According to LDA, LaTi₂Ir₂ (space group Fmmm) has a density of states within about 0.4 eV of the Fermi energy of 0.904 states/eV per atom.
At the LDA level, Nb₂S₃O (space group Pm) shows a density of states within about 0.4 eV of the Fermi energy of 0.514 states/eV per atom.
According to optPBE-vdW, CuBiIn₄ (space group P4/mmm) has a density of states within about 0.4 eV of the Fermi energy of 0.440 states/eV per atom.
At the r2SCAN+SOC level, Mo3Pt (space group P2/m) shows a density of states within about 0.4 eV of the Fermi energy of 0.800 states/eV per atom.